Calculated properties

[LC-ωPBE-D3(BJ)/SMD//B3LYP-D4 with no outer waters and a literature proton hydration energy] aqueous deprotonation with ligand loss [Fe(C2H7O7P2)(H2O)5]⁺ → [Fe(C2H6O7P2)(H2O)4] + H2O + H⁺, ligand, in any protonation state: 1-hydroxyethane-1,1-diphosphonate (remark: the same calculation in ωB97M-V/SMD missed its lab check; the method's mean absolute error on like measurements is 4.1 log units): acid ionization constant (pK_a) at 25 °C = -2.1
[ωB97M-V/SMD//B3LYP-D4 with no outer waters and a literature proton hydration energy] acid dissociation [Ca(C2HO4)(H2O)6]⁺ ⇌ [Ca(C2O4)(H2O)6] + H⁺ in water, ligand, in any protonation state: oxalate (remark: this method missed its lab check; the method's mean absolute error on like measurements is 4.1 log units): acid ionization constant (pK_a) at 25 °C = 2.2, standard molar Gibbs energy of reaction at 25 °C = 12.8 kJ mol⁻¹
[ωB97M-V/SMD//B3LYP-D4 with no outer waters and a literature proton hydration energy] dissociation of [TiO(C4H6O6)(H2O)4]²⁺ into [Ti(C4H5O6)(OH)2(H2O)2]⁺, H2O and H⁺ in water, ligand, in any protonation state: L-tartrate (remark: this method missed its lab check; the method's mean absolute error on like measurements is 4.1 log units): acid ionization constant (pK_a) at 25 °C = -8.0, standard molar Gibbs energy of reaction at 25 °C = -45.8 kJ mol⁻¹
[r2SCAN-D4/SMD//B3LYP-D4 with 12 explicit outer waters] dissociation of [Cr(C2H7O7P2)(H2O)5]²⁺ into [Cr(C2H6O7P2)(H2O)4]⁺, H2O and H⁺ in water, ligand, in any protonation state: 1-hydroxyethane-1,1-diphosphonate (remark: the same calculation in ωB97M-V/SMD missed its lab check; the method's mean absolute error on like measurements is 2.6 log units): acid ionization constant (pK_a) at 25 °C = -2.5
[LC-ωPBE-D3(BJ)/SMD//B3LYP-D4 with no outer waters and a literature proton hydration energy] reaction [Cr(NO3)(H2O)5]²⁺ ⇌ [Cr(NO3)(OH)(H2O)4]⁺ + H⁺ in aqueous solution, ligand, in any protonation state: nitrate (remark: the same calculation in ωB97M-V/SMD missed its lab check; the method's mean absolute error on like measurements is 4.1 log units; a structure keeps a stray imaginary mode): acid ionization constant (pK_a) at 25 °C = -0.8
[PBE0-D3(BJ)/SMD//B3LYP-D4 with no outer waters and a literature proton hydration energy] dissociation of aqueous [B(C6H6O7)(OH)(H2O)] into [B(C6H5O7)(OH)]⁻, H⁺ and H2O, ligand, in any protonation state: citrate (remark: the same calculation in ωB97M-V/SMD missed its lab check; the method's mean absolute error on like measurements is 4.1 log units): acid ionization constant (pK_a) at 25 °C = -3.3
[r2SCAN-D4/SMD//B3LYP-D4 with 12 explicit outer waters] reaction [La(C2H3O2)(H2O)8]²⁺ ⇌ [La(C2H3O2)(OH)(H2O)7]⁺ + H⁺ in aqueous solution, ligand, in any protonation state: acetate (remark: the same calculation in ωB97M-V/SMD missed its lab check; the method's mean absolute error on like measurements is 2.6 log units): acid ionization constant (pK_a) at 25 °C = 6.7